Computed values

PET-OMat-S (machine-learned potential) run on CrMoCN (space group P-3m1) finished: single-crystal elastic constant C44 = 277.9 GPa, Voigt-Reuss-Hill Poisson ratio ν_VRH = 0.218, polycrystalline longitudinal sound velocity = 9.402 km/s, transverse sound velocity vt of the polycrystalline aggregate = 5.648 km/s, elastic Debye temperature θD = 888.4 K
PET-OMat-S (machine-learned potential) run on ZrSnSe4 (space group I-4) (remark: doubtful: it relaxed to a cell whose proportions differ from the given one's by over 8%) finished: single-crystal elastic constant C44 = 7.80 GPa, Voigt-Reuss-Hill Poisson ratio ν_VRH = 0.243, polycrystalline longitudinal sound velocity = 1.908 km/s, transverse sound velocity vt of the polycrystalline aggregate = 1.111 km/s, elastic Debye temperature θD = 112.4 K
MEAM (force field) run on Mn6CoNi (space group P-6m2), 1 + 1 superlattice finished: single-crystal elastic constant C44 = 35.13 GPa, Voigt-Reuss-Hill Poisson ratio ν_VRH = 0.362, polycrystalline longitudinal sound velocity = 5.225 km/s, transverse sound velocity vt of the polycrystalline aggregate = 2.432 km/s, elastic Debye temperature θD = 355.8 K
SevenNet-0 (machine-learned potential) run on tetragonal SrCu3Si (space group P4/nmm, #129) finished: single-crystal elastic constant C44 = 35.06 GPa, maximum zone-centre phonon frequency ω_max of the modelled cell = 320.2 cm-1, Voigt-Reuss-Hill Poisson ratio ν_VRH = 0.325, polycrystalline longitudinal sound velocity = 4.429 km/s, transverse sound velocity vt of the polycrystalline aggregate = 2.256 km/s, elastic Debye temperature θD = 289.0 K
PET-MAD-S 1.6 (machine-learned potential) run on rhombohedral zinc cyanamide (space group R-3m, #166) finished: single-crystal elastic constant C44 = 18.60 GPa, maximum zone-centre phonon frequency ω_max of the modelled cell = 2011 cm-1, Voigt-Reuss-Hill Poisson ratio ν_VRH = 0.359
SevenNet-0+D3(BJ) (machine-learned potential) run on trigonal ordered Ga0.5Al0.25In0.25Se0.5S0.5 (space group P3m1, #156), 1/1 superlattice finished: single-crystal elastic constant C44 = 8.07 GPa, Voigt-Reuss-Hill Poisson ratio ν_VRH = 0.266
PET-OMat-S (machine-learned potential) run on rhombohedral HfIrNiSi3 (space group R3m, #160) finished: single-crystal elastic constant C44 = 37.25 GPa, maximum zone-centre phonon frequency ω_max of the modelled cell = 339.2 cm-1, Voigt-Reuss-Hill Poisson ratio ν_VRH = 0.365, polycrystalline longitudinal sound velocity = 5.041 km/s, transverse sound velocity vt of the polycrystalline aggregate = 2.326 km/s, elastic Debye temperature θD = 310.4 K
EAM (force field) run on hexagonal Co4PtNi (space group P6/mmm, #191) finished: single-crystal elastic constant C44 = 30.25 GPa, Voigt-Reuss-Hill Poisson ratio ν_VRH = 0.365, polycrystalline longitudinal sound velocity = 4.954 km/s, transverse sound velocity vt of the polycrystalline aggregate = 2.287 km/s, elastic Debye temperature θD = 340.1 K
MACE-MPA-0 (machine-learned potential) run on rhombohedral Ti2Ru3BiSb (space group R3m, #160), 1/1 superlattice finished: single-crystal elastic constant C44 = 68.82 GPa, maximum zone-centre phonon frequency ω_max of the modelled cell = 252.2 cm-1, Voigt-Reuss-Hill Poisson ratio ν_VRH = 0.330, polycrystalline longitudinal sound velocity = 5.439 km/s, transverse sound velocity vt of the polycrystalline aggregate = 2.739 km/s, elastic Debye temperature θD = 353.8 K
DFT-PBEsol run on trigonal MgYCuP2 (space group P3m1, #156) finished: single-crystal elastic constant C44 = 49.28 GPa, Voigt-Reuss-Hill Poisson ratio ν_VRH = 0.246, polycrystalline longitudinal sound velocity = 5.888 km/s, transverse sound velocity vt of the polycrystalline aggregate = 3.416 km/s, elastic Debye temperature θD = 427.6 K
PET-MAD-S 1.6 (machine-learned potential) run on TiMgGa (space group P63/mmc) finished: single-crystal elastic constant C44 = 63.15 GPa, maximum zone-centre phonon frequency ω_max of the modelled cell = 342.8 cm-1, Voigt-Reuss-Hill Poisson ratio ν_VRH = 0.233, polycrystalline longitudinal sound velocity = 5.886 km/s, transverse sound velocity vt of the polycrystalline aggregate = 3.473 km/s, elastic Debye temperature θD = 444.8 K
PET-MAD-S 1.6 (machine-learned potential) run on tetragonal NaPoSe2 (space group I4_1/amd, #141) finished: single-crystal elastic constant C44 = 12.30 GPa, Voigt-Reuss-Hill Poisson ratio ν_VRH = 0.285, polycrystalline longitudinal sound velocity = 3.384 km/s, transverse sound velocity vt of the polycrystalline aggregate = 1.855 km/s, elastic Debye temperature θD = 205.1 K
DFT-r2SCAN run on trigonal FrKAgAuTe2 (space group P-3m1, #164), 2/2 superlattice finished: single-crystal elastic constant C44 = 11.89 GPa, Voigt-Reuss-Hill Poisson ratio ν_VRH = 0.266, polycrystalline longitudinal sound velocity = 2.756 km/s, transverse sound velocity vt of the polycrystalline aggregate = 1.555 km/s, elastic Debye temperature θD = 157.5 K
PET-OMat-S (machine-learned potential) run on tetragonal TaFe2Pt (space group P4/mmm, #123) finished: single-crystal elastic constant C44 = 142.2 GPa, Voigt-Reuss-Hill Poisson ratio ν_VRH = 0.151, polycrystalline longitudinal sound velocity = 3.738 km/s, transverse sound velocity vt of the polycrystalline aggregate = 2.397 km/s, elastic Debye temperature θD = 328.1 K
MACE-MPA-0 (machine-learned potential) run on YCoBi2 (space group P4/nmm) finished: single-crystal elastic constant C44 = 16.70 GPa, maximum zone-centre phonon frequency ω_max of the modelled cell = 159.6 cm-1, Voigt-Reuss-Hill Poisson ratio ν_VRH = 0.317, polycrystalline longitudinal sound velocity = 3.221 km/s, transverse sound velocity vt of the polycrystalline aggregate = 1.666 km/s, elastic Debye temperature θD = 192.9 K
MACE-MPA-0 (machine-learned potential) run on hexagonal CoPtNi (space group P-6m2, #187) finished: single-crystal elastic constant C44 = 57.42 GPa, Voigt-Reuss-Hill Poisson ratio ν_VRH = 0.326, polycrystalline longitudinal sound velocity = 4.915 km/s, transverse sound velocity vt of the polycrystalline aggregate = 2.496 km/s, elastic Debye temperature θD = 356.5 K